Crystal	Symmetry	System	Functional	Remark	Result
amorphous HfO2 with 6.7 OH per nm²	-	reaction O-[C4H12NSi]* + Hf(NEtMe)4 → O-Hf(NEtMe)3* + [C4H12NSi]NEtMe (Hf(NEtMe)4 = tetrakis(ethylmethylamido)hafnium) at a full inhibitor layer of bis(dimethylamino)dimethylsilane (bound by SiMe2(NMe2)2 + H* → SiC4H12N* + C2H7N; 1.7 per nm²), 1.19 nm² cell	HSE06-D3(BJ)//r²SCAN+rVV10	not checked against measurements; a higher saddle may lie on the way; from a constrained structure, not a true saddle; one patch of a glass that a learned potential made; other bonds change too; the true top may be higher	transition-state energy (relative to the separated reactants) 0.96 eV; activation barrier (from the adsorbed state) 2.10 eV
porous carbon-doped oxide (SiCOH) with a methyl-to-silicon ratio of 2:3 (Si27C18O45H54 supercell)	-	reaction Si-O + NH3 → Si-NH2 + H-O of one molecule with one Si-O bond, at one 1.63 Å bond picked for a low product, with the attacked Si bonded to 3 O and 1 C, and the leaving O to 2 Si at an angle of 138° to the bond	PBE0-D3(BJ) on r²SCAN+rVV10 geometries	the glass is a bond-switching model	theoretical gap of the cell at Γ (before the molecule comes) 7.82 eV; theoretical gap of the cell at Γ (with the molecule beside it, before it reacts) 6.89 eV; theoretical gap of the cell at Γ (at the transition state) 6.87 eV; theoretical gap of the cell at Γ (in the product) 7.40 eV
MoF4 + CH3F abstraction channel of the gas-phase MoF5 + CH3 reaction	-	-	PBE0-D3(BJ)//ωB97X-D3(BJ)	the same calculation in ωB97M-V missed its lab check on transition metals' reaction enthalpies	reaction enthalpy at 298 K -72.3 kJ/mol
α-cristobalite SiO2(101) surface with a single-silanol density of 4.9 nm⁻²	-	reaction O-AlMe(OiPr)* + O → O-Al(OiPr)(CH2)* + OH (hydrogen abstraction by a radical; following O-H* + AlMe2(OiPr) → O-AlMe(OiPr)* + CH4; the grafted Al is bonded to one O and one OH of the surface), 1.63 nm² cell	ωB97M-V//r²SCAN+rVV10	not checked against measurements; a lower path may exist	activation barrier (from the adsorbed state) 0.23 eV; transition-state energy (relative to the separated reactants) 0.22 eV; reverse barrier (from the adsorbed products) 0.39 eV; overall barrier (largest rise from any state to a later one, desorption included) 0.23 eV
the gas-phase reaction Ru(CH3)Cp(CO)2 → Ru(CH3)(CO)2 + Cp	-	-	ωB97M-V//PBE0-D3(BJ)	not checked against measurements; unsure, as CCSD(T) disagrees	reaction enthalpy at 298 K 414.7 kJ/mol
gas-phase ion-pair formation e⁻ + InMe(SH) → InMe⁺ + SH⁻ + e⁻	-	-	PBE0-D3(BJ)//ωB97X-D3(BJ)	not checked against measurements	thermochemical threshold energy at 0 K 7.01 eV
diamond cubic silicon	-	complex formed by a Fe interstitial defect and a substitutional Al atom (Fe_i–Al_Si), charge 0, spin 3/2, about Cs symmetry, nucleus: Fe with 9 Si at 2.45 to 2.80 Å and 1 Al at 2.46 Å, part of the defect and with the most spin	PBEsol on HSE06 geometries	-	net spin on the atom (in its Voronoi cell) 2.186 electrons
the aqueous cleavage of the Si-N bond of Si(NH2)2(OH)-NHSiH3 (a cluster model of silicon nitride) by H2SO4	-	3 further explicit waters, etchant at 1 mol/L, its parts already together, associative path	r²SCAN-D4/SMD//B3LYP-D4	this method missed its lab check	Gibbs energy of the reactant complex relative to the separated reactants (25 °C) -35.5 kJ/mol; Gibbs energy of the first transition state relative to the separated reactants (Si-O forms and H transfer, 25 °C) -25.8 kJ/mol; Gibbs energy of the first intermediate relative to the separated reactants (adduct, 25 °C) -78.6 kJ/mol; Gibbs energy of the second transition state relative to the separated reactants (Si-O forms, 25 °C) -50.4 kJ/mol; Gibbs energy of the second intermediate relative to the separated reactants (adduct, 25 °C) -67.1 kJ/mol; Gibbs energy of the third transition state relative to the separated reactants (Si-O breaks and H transfer, 25 °C) -60.5 kJ/mol
amorphous Si3N4 surface with 4.3 NH2 nm⁻² and 4.3 NH nm⁻²	-	reaction N-H* + Ru(EtCp)(dmpd) → N-Ru(EtCp)* + Hdmpd (Ru(EtCp)(dmpd) = (2,4-dimethylpentadienyl)(ethylcyclopentadienyl)ruthenium) at a full inhibitor layer of butanal (bound by butanal → C4H8O*; 0.9 per nm²), 1.16 nm² cell	rev-vdW-DF2//r²SCAN+rVV10	not checked against measurements; from a constrained structure, not a true saddle; its edge-sharing tetrahedra may be unusually reactive; one patch of a glass that a learned potential made; the slab has a lower form	transition-state energy (relative to the separated reactants) 0.58 eV; shift of the transition-state energy by the inhibitor (inhibited less uninhibited surface, each at its best site) 0.17 eV
WSi2 (tungsten disilicide)	I4/mmm, No. 139	C11b structure, in shear on (110) along [1-11], other stresses relaxed	r²SCAN	-	lowest phonon frequency (over a small supercell's wavevectors without the translations, negative if imaginary, at 21% shear strain) 0.32 THz
reaction Ru(C2H5)Cp(CO)2* → Ru(CH3CH)Cp(CO)2* + H* on Ru(0001) precovered with 5.0 O per nm²	-	1.59 nm² cell	harmonic transition-state theory on r²SCAN+rVV10//rev-vdW-DF2	the same calculation in rev-vdW-DF2 missed its lab check on clean surfaces' barriers; may be too fast, as any rise to the separated fragments isn't counted	log10 of the forward rate constant in s⁻¹ (200 °C) 9.4; log10 of the forward rate constant in s⁻¹ (300 °C) 9.9; log10 of the forward rate constant in s⁻¹ (400 °C) 10.3; log10 of the reaction probability per collision from the gas (300 °C, if the layer doesn't block it) 0.0
In-Ga-Zn oxide (amorphous, 1:3:6 metal atomic ratio)	-	Zn atom (bonded to 3 O and 1 H; to 4 O without the defect; 1.94 Å from the defect) at an O vacancy holding one H (charge +1; as H on metal; the missing O was bonded to 2 Ga and 2 Zn; nearest metals Ga at 1.9 Å, Zn at 2.1 Å, Zn at 2.5 Å, Ga at 3.0 Å and Zn at 3.1 Å)	HSE06 on r²SCAN geometries	such values missed their lab check; a learned potential made the glass	quadrupole coupling C_Q of ⁶⁷Zn 36.0 MHz